Formula, Case, Functional, Remark, Result, experiment
ML MoTe₂–a-Si₀.₈La₀.₂O₁.₉ interface, -, r²SCAN with hybrid band edges, a learned potential made the glass; this method failed its lab check, electron barrier 2.299 eV; hole barrier 4.497 eV, -
diamond(100)–TaNi₂Ga interface, -, r²SCAN with HSE06 band edges, this method failed its lab check, electron barrier 4.13 eV; hole barrier 1.17 eV, -
Ta2B on diamond(111), -, r²SCAN with HSE06 band edges, this method failed its lab check, electron barrier 4.11 eV; hole barrier 1.19 eV, -
InGaAs₂(001)–ErSi interface, -, r²SCAN with HSE06 band edges, this method failed a lab check: a barrier's change between two contacts on one III–V crystal; this method failed a lab check: a barrier's change between two nitrides or other such compounds on Si or Ge; 4f levels left out, electron barrier -0.32 eV; hole barrier 0.84 eV, -
MoP(101̄0) [P6̄m2] contact to MgSe₂(100) [Pa3̄], -, r²SCAN+rVV10 with HSE06 band edges, this method failed a lab check: a barrier's change between two metals on one substrate, electron barrier 1.33 eV; hole barrier 1.33 eV, -
AlN(0001̄)–MoIr interface, -, r²SCAN with HSE06 band edges, this method failed its lab check, electron barrier 2.47 eV; hole barrier 3.14 eV, -
Nb₃Si₂(110) [P4/mbm] contact to V₂O₅(001) [P2₁/m], -, r²SCAN+rVV10 with HSE06 band edges, this method failed a lab check: a barrier's change between two metals on one substrate, electron barrier 0.26 eV; hole barrier 2.57 eV, -
4H-SiC(0001)–PtIn₂ interface, -, r²SCAN with HSE06 band edges, this method failed its lab check, electron barrier 1.49 eV; hole barrier 1.64 eV, -
amorphous Al0.8La0.2O1.09N0.27 on 4H-SiC, -, r²SCAN with hybrid band edges, a learned potential made the glass; this method failed a lab check: barrier for electrons, electron barrier 0.865 eV, -
ML MoSi₂N₄ in contact with Cd(101̄0), -, r²SCAN+rVV10 with HSE06 band edges, "this method failed a lab check: a barrier's change between two contacts, against spectra", electron barrier 0.336 eV; hole barrier 2.041 eV, -
Si in place of Ga or In at the interface of TiN(001) on In0.5Ga0.5As(001), 1.44×10¹⁴ per cm², DFT-HSE06, a nearly equal site gives another shift; the Fermi level reaches a band edge; an idealized interface; the same calculation in r2SCAN failed its lab check on Si and Ge, electron barrier -0.24 eV; hole barrier 0.87 eV, -
6H-SiC(0001)–BeCu interface, -, r²SCAN with HSE06 band edges, this method failed its lab check, electron barrier 1.12 eV; hole barrier 1.78 eV, -
Si(100)–ZrSi₂ interface, -, r²SCAN with HSE06 band edges, this method failed its lab check, electron barrier 0.33 eV; hole barrier 0.79 eV, "ZrSi2 on Si: Schottky barrier for electrons = 0.55 eV (n-type), Schottky barrier for holes = 0.55 eV (p-type)"
P63/mmc Tm(0001) on P-3m1 Pd3P2S8(0001), -, r²SCAN+rVV10 with HSE06 band edges, this method failed a lab check: a barrier's change between two metals on one substrate; 4f levels left out, electron barrier 0.70 eV; hole barrier 1.82 eV, -
Ni2B on InAlAs2(110), -, r²SCAN with HSE06 band edges, this method failed its lab check, electron barrier 0.48 eV; hole barrier 0.88 eV, -
ML SnS in contact with Cd(101̄0), -, r²SCAN+rVV10 with HSE06 band edges, "this method failed a lab check: a barrier's change between two contacts, against spectra", electron barrier 0.85 eV; hole barrier 1.287 eV, -